First-principles data

PET-MAD-S 1.6 (machine-learned potential) run on intermetallic Mg2Ga2Sn3 (space group P-1) (remark: doubtful) finished: minimum optical phonon frequency ω_min at the Γ point (imaginary modes negative) = 18.35 cm^-1